Simulation summary

According to r2SCAN, YbAgAs (P-62m) has a net moment of 0.00 μB per atom. At the r2SCAN+rVV10 level, PbMn2V2O8(OH)2 (C2/m) shows a calculated band gap of 1.13 eV. At the DD-r2SCANH with spin-orbit coupling level, K2SnF6 (P-3m1) shows an excess of the least direct gap over the band gap by DD-r2SCANH of 0.02 eV. According to r2SCAN, Li12O5(O2) (Pmmm, #47) has a calculated band gap of 4.45 eV. According to r2SCAN, KAg4F4 (C2/m, #12) (without spin polarization) has an energy of formation of -1.41 eV per atom. According to r2SCAN+U, LiNi3O4 (C2/m, #12) has a largest atomic moment of 1.66 μB, a magnetisation of 0.17 T and a lead of parallel spins over the best other order of -48 meV per magnetic atom. According to PBE, CsScTe2 (P63/mmc) has a volume of 36.5 Å³ per atom. At the PBE linear response, mean field level, CsFeRuAs2 (P4/nmm, #129) (transition: Néel) shows a mean-field Néel temperature by linear response of 907 K. At the r2SCAN level, SrZn2F2 (P-3m1, #164) shows a density of 4.62 g/cm³, an energy above competing phases of 386 meV/atom, a cohesive energy of 3.46 eV/atom and a states at Fermi level of 0.17 per eV per atom. According to r2SCAN, GdPdSb (P6_3mc, #186) has an energy given off on taking up O2 of 8.76 eV per molecule and a mass that the first step takes up as O2 of 6.2 %. At the HSE06 level, ordered Hf0.75Zr0.25Cl (Pm, #6) shows a calculated band gap of 0.00 eV. According to r2SCAN+U+rVV10, Be2MnO3 (Pbca, #61) has an energy of formation of -2.58 eV per atom.